r2SCAN with HSE06's shift gives amorphous Sn65Zn19In16 oxide (remark: a learned potential made the glass) a calculated Tauc gap energy E_T of 2.167 eV and a n (λ = 633 nm) of 2.078.

r2SCAN with HSE06's shift predicts that amorphous B₂O₃–CaO (34.2 mol% B₂O₃, 65.8 mol% CaO) (remark: a learned potential made the glass) has a calculated Tauc gap energy E_T of 6.641 eV and a n (λ = 633 nm) of 1.670.

r2SCAN with HSE06's shift gives amorphous Ta₂O₅–ZnO (49.3 mol% Ta₂O₅, 50.7 mol% ZnO) (remark: a learned potential made the glass) a calculated Tauc gap energy E_T of 4.694 eV and a n (λ = 633 nm) of 2.064.

r2SCAN with HSE06's shift gives amorphous HfO₂–ZrO₂–Al₂O₃ (45.3 mol% HfO₂, 38.4 mol% ZrO₂, 16.3 mol% Al₂O₃) (remark: a learned potential made the glass) a calculated Tauc gap energy E_T of 5.410 eV and a n (λ = 633 nm) of 2.039.

r2SCAN with HSE06's shift gives amorphous Si₀.₈₆Zr₀.₁₄O₀.₇₁N₀.₈₆ (remark: a learned potential made the glass) a calculated Tauc gap energy E_T of 3.940 eV and a n (λ = 633 nm) of 1.927.

r2SCAN with HSE06's shift predicts that amorphous Si₀.₆Mg₀.₄O₀.₇₃N₀.₅₈ (remark: a learned potential made the glass) has a calculated Tauc gap energy E_T of 5.054 eV and a n (λ = 633 nm) of 1.779.

r2SCAN with HSE06's shift predicts that amorphous SiO₂–B₂O₃–ZrO₂ (81.9 mol% SiO₂, 6.4 mol% B₂O₃, 11.7 mol% ZrO₂) (remark: a learned potential made the glass) has a calculated Tauc gap energy E_T of 6.036 eV and a n (λ = 633 nm) of 1.545.

r2SCAN with HSE06's shift gives amorphous Ge₃₂Se₆₃S₅ (at.%) (remark: a learned potential made the glass; this method failed a lab check: Tauc gap, between like materials) a calculated Tauc gap energy E_T of 1.453 eV.